Computed values

r2SCAN predicts that BeMoN2 (space group P63mc) has a Mo quadrupolar coupling constant C_Q (absolute value) of 2.87 MHz and a frequency of the uppermost Mo NQR line of 0.860 MHz.
r2SCAN+rVV10 gives monoclinic C8H8ClIO (space group P21/c) an I quadrupolar coupling constant C_Q (absolute value) of 1704 MHz, a frequency of the uppermost I NQR line of 511 MHz, an EFG tensor eigenvalue V_zz for Cl of 34.3 ×10²¹ V/m², a quadrupole asymmetry parameter for chlorine of 0.12, a Cl quadrupolar coupling constant C_Q (absolute value) of 67.7 MHz and a frequency of the uppermost Cl NQR line of 33.9 MHz.
r2SCAN predicts that trigonal Zn6MgCa2 (space group P-3m1) has a Mg quadrupolar coupling constant C_Q (absolute value) of 0.413 MHz, a frequency of the uppermost Mg NQR line of 0.124 MHz, an EFG tensor eigenvalue V_zz for Zn of -1.48 ×10²¹ V/m², a quadrupole asymmetry parameter for zinc of 0.75, a Zn quadrupolar coupling constant C_Q (absolute value) of 4.38 MHz and a frequency of the uppermost Zn NQR line of 1.21 MHz.
r2SCAN gives hexagonal Ga3RuSr2 (space group P63/mmc) a Ru quadrupolar coupling constant C_Q (absolute value) of 70.0 MHz, a frequency of the uppermost Ru NQR line of 21.0 MHz, an EFG tensor eigenvalue V_zz for Ga of -11.4 ×10²¹ V/m², a quadrupole asymmetry parameter for gallium of 0.27, a Ga quadrupolar coupling constant C_Q (absolute value) of 47.3 MHz and a frequency of the uppermost Ga NQR line of 23.9 MHz.
r2SCAN gives NaCuHfSeS2 (space group Cmcm) a Cu quadrupolar coupling constant C_Q (absolute value) of 6.84 MHz, a frequency of the uppermost Cu NQR line of 3.50 MHz, an EFG tensor eigenvalue V_zz for Hf of 13.6 ×10²¹ V/m², a quadrupole asymmetry parameter for hafnium of 0.15, a Hf quadrupolar coupling constant C_Q (absolute value) of 1109 MHz and a frequency of the uppermost Hf NQR line of 237 MHz.
r2SCAN predicts that orthorhombic CuCaSrGe3 (space group Fmmm) has a Ca quadrupolar coupling constant C_Q (absolute value) of 0.337 MHz, a frequency of the uppermost Ca NQR line of 0.070 MHz, an EFG tensor eigenvalue V_zz for Cu of 4.18 ×10²¹ V/m², a quadrupole asymmetry parameter for copper of 0.03, a Cu quadrupolar coupling constant C_Q (absolute value) of 22.3 MHz and a frequency of the uppermost Cu NQR line of 11.1 MHz.
r2SCAN gives tetragonal Al4GaIn3Ba2 (space group P-4m2) a Ga quadrupolar coupling constant C_Q (absolute value) of 29.8 MHz and a frequency of the uppermost Ga NQR line of 14.9 MHz.
r2SCAN+rVV10 predicts that hexagonal TlLiIBr (space group P63mc) has a Br quadrupolar coupling constant C_Q (absolute value) of 32.4 MHz and a frequency of the uppermost Br NQR line of 16.2 MHz.
r2SCAN+rVV10 gives GeNbTe4 (space group Cmc21) a Nb quadrupolar coupling constant C_Q (absolute value) of 32.6 MHz and a frequency of the uppermost Nb NQR line of 5.42 MHz.
r2SCAN+U+rVV10 gives rhombohedral VNaK3Cl6 (space group R-3c) a Na quadrupolar coupling constant C_Q (absolute value) of 1.49 MHz, a frequency of the uppermost Na NQR line of 0.745 MHz, an EFG tensor eigenvalue V_zz for V of -0.128 ×10²¹ V/m², a quadrupole asymmetry parameter for vanadium of 0.00, a V quadrupolar coupling constant C_Q (absolute value) of 0.161 MHz and a frequency of the uppermost V NQR line of 0.035 MHz.
r2SCAN predicts that Sc2Ni2Ga (space group Immm) has a Ni quadrupolar coupling constant C_Q (absolute value) of 23.0 MHz, a frequency of the uppermost Ni NQR line of 11.5 MHz, an EFG tensor eigenvalue V_zz for Ga of 8.52 ×10²¹ V/m², a quadrupole asymmetry parameter for gallium of 0.60, a Ga quadrupolar coupling constant C_Q (absolute value) of 35.2 MHz and a frequency of the uppermost Ga NQR line of 18.6 MHz.
r2SCAN predicts that orthorhombic AlGaAu3Ba (space group Cmcm) has a Ga quadrupolar coupling constant C_Q (absolute value) of 16.9 MHz, a frequency of the uppermost Ga NQR line of 9.51 MHz, an EFG tensor eigenvalue V_zz for Al of -1.58 ×10²¹ V/m², a quadrupole asymmetry parameter for aluminum of 0.15, an Al quadrupolar coupling constant C_Q (absolute value) of 5.60 MHz and a frequency of the uppermost Al NQR line of 1.67 MHz.
r2SCAN predicts that hexagonal InMnLa3S7 (space group P63) has a Mn quadrupolar coupling constant C_Q (absolute value) of 3.26 MHz, a frequency of the uppermost Mn NQR line of 0.979 MHz, an EFG tensor eigenvalue V_zz for In of -2.95 ×10²¹ V/m², a quadrupole asymmetry parameter for indium of 0.00, an In quadrupolar coupling constant C_Q (absolute value) of 55.1 MHz and a frequency of the uppermost In NQR line of 9.18 MHz.
r2SCAN gives NbRuRhGa (space group I-4m2) a Ru quadrupolar coupling constant C_Q (absolute value) of 30.0 MHz, a frequency of the uppermost Ru NQR line of 9.00 MHz, an EFG tensor eigenvalue V_zz for Rh of 2.11 ×10²¹ V/m², a quadrupole asymmetry parameter for rhodium of 0.00, an EFG tensor eigenvalue V_zz for Ga of 1.10 ×10²¹ V/m² and a quadrupole asymmetry parameter for gallium of 0.00.
r2SCAN predicts that hexagonal AlNi2Sr (space group P63/mmc) has a Ni quadrupolar coupling constant C_Q (absolute value) of 14.4 MHz, a frequency of the uppermost Ni NQR line of 7.22 MHz, an EFG tensor eigenvalue V_zz for Al of 4.38 ×10²¹ V/m², a quadrupole asymmetry parameter for aluminum of 0.00, an Al quadrupolar coupling constant C_Q (absolute value) of 15.5 MHz and a frequency of the uppermost Al NQR line of 4.65 MHz.
r2SCAN predicts that CuScSnTeSe2 (space group Cmcm) has a Sc quadrupolar coupling constant C_Q (absolute value) of 6.50 MHz, a frequency of the uppermost Sc NQR line of 1.39 MHz, an EFG tensor eigenvalue V_zz for Sn of 4.41 ×10²¹ V/m², a quadrupole asymmetry parameter for tin of 0.20, an EFG tensor eigenvalue V_zz for Te of 14.0 ×10²¹ V/m² and a quadrupole asymmetry parameter for tellurium of 0.77.
r2SCAN gives tetragonal GaPt2CaGe (space group P4/nmm) a Ga quadrupolar coupling constant C_Q (absolute value) of 24.4 MHz, a frequency of the uppermost Ga NQR line of 12.2 MHz, an EFG tensor eigenvalue V_zz for Ge of -7.83 ×10²¹ V/m², a quadrupole asymmetry parameter for germanium of 0.00, a Ge quadrupolar coupling constant C_Q (absolute value) of 37.1 MHz and a frequency of the uppermost Ge NQR line of 6.19 MHz.
r2SCAN+rVV10 predicts that orthorhombic Ta2CoSe5 (space group Cmcm) has a Ta quadrupolar coupling constant C_Q (absolute value) of 594 MHz and a frequency of the uppermost Ta NQR line of 123 MHz.
r2SCAN gives tetragonal Cu3Pd2Ni (space group P4/mmm) a Pd quadrupolar coupling constant C_Q (absolute value) of 13.6 MHz and a frequency of the uppermost Pd NQR line of 4.07 MHz.
r2SCAN predicts that La2Y3Ru2 (space group C2/m) has a Ru quadrupolar coupling constant C_Q (absolute value) of 91.2 MHz and a frequency of the uppermost Ru NQR line of 27.0 MHz.
r2SCAN gives triclinic Sn8Ba2Sb (space group P-1) a Sb quadrupolar coupling constant C_Q (absolute value) of 356 MHz and a frequency of the uppermost Sb NQR line of 105 MHz.
r2SCAN predicts that rhombohedral Ta3MnMg4N8 (space group R-3m) has a Ta quadrupolar coupling constant C_Q (absolute value) of 698 MHz and a frequency of the uppermost Ta NQR line of 147 MHz.
r2SCAN gives rhombohedral Al12Cu6Ba (space group R-3m) a Cu quadrupolar coupling constant C_Q (absolute value) of 5.95 MHz and a frequency of the uppermost Cu NQR line of 2.99 MHz.
r2SCAN predicts that orthorhombic UNiNaSe3 (space group Cmcm) has a Ni quadrupolar coupling constant C_Q (absolute value) of 18.6 MHz and a frequency of the uppermost Ni NQR line of 10.7 MHz.
r2SCAN gives tetragonal Pt4MgSr2Sb3 (space group P-4m2) a Mg quadrupolar coupling constant C_Q (absolute value) of 4.05 MHz and a frequency of the uppermost Mg NQR line of 1.21 MHz.
r2SCAN+rVV10 predicts that monoclinic InTl2NaBr4 (space group P2/m) has an In quadrupolar coupling constant C_Q (absolute value) of 22.6 MHz and a frequency of the uppermost In NQR line of 3.65 MHz.
r2SCAN+rVV10 gives tetragonal TiHgK2S4 (space group I-4) a S quadrupolar coupling constant C_Q (absolute value) of 11.6 MHz and a frequency of the uppermost S NQR line of 5.90 MHz.
r2SCAN predicts that Sr2Pt4ZnIn3 (space group P-4m2) has a Zn quadrupolar coupling constant C_Q (absolute value) of 11.1 MHz and a frequency of the uppermost Zn NQR line of 3.32 MHz.
r2SCAN predicts that Rb2ZrTe3O12 (space group R-3m) has a Zr quadrupolar coupling constant C_Q (absolute value) of 20.8 MHz, a frequency of the uppermost Zr NQR line of 6.25 MHz, an EFG tensor eigenvalue V_zz for Te of -18.1 ×10²¹ V/m² and a quadrupole asymmetry parameter for tellurium of 0.28.
r2SCAN+rVV10 predicts that Cs2GeI2Br2 (space group I4/mmm) has a Ge quadrupolar coupling constant C_Q (absolute value) of 13.0 MHz, a frequency of the uppermost Ge NQR line of 2.17 MHz, an EFG tensor eigenvalue V_zz for I of 23.7 ×10²¹ V/m², a quadrupole asymmetry parameter for iodine of 0.00, an I quadrupolar coupling constant C_Q (absolute value) of 394 MHz and a frequency of the uppermost I NQR line of 118 MHz.
r2SCAN predicts that orthorhombic In5Ni4La2 (space group Fmmm) has a Ni quadrupolar coupling constant C_Q (absolute value) of 12.8 MHz and a frequency of the uppermost Ni NQR line of 6.67 MHz.
r2SCAN predicts that Ce(PO4)Cl (space group C2/m) has a Cl quadrupolar coupling constant C_Q (absolute value) of 10.3 MHz and a frequency of the uppermost Cl NQR line of 5.65 MHz.